Calculated properties

Compound  Symmetry  Case  Functional  Remark  Initial-state Al 2p binding-energy shift from the perfect crystal (one atom 2.7 Å from the defect's centre) [eV]  Initial-state Al 2p binding-energy shift from the perfect crystal (one atom 3.4 Å from the defect's centre) [eV]  Initial-state Al 2p binding-energy shift from the perfect crystal (one atom 3.5 Å from the defect's centre) [eV]  Initial-state Al 2p binding-energy shift from the perfect crystal (one atom 3.6 Å from the defect's centre) [eV]  Initial-state Al 2p binding-energy shift from the perfect crystal (mean over 2 atoms 4.1 Å from the defect's centre, the lower in value of 2 sorts there) [eV]  Initial-state Al 2p binding-energy shift from the perfect crystal (one atom 4.1 Å from the defect's centre, the higher in value of 2 sorts there) [eV]
wurtzite AlN  P63mc  Ge on Al's site next to Ge on Al's site, charge 0  r²SCAN  such values missed their lab check, which had only other elements  0.20  0.27  0.06  -0.04  0.03  0.27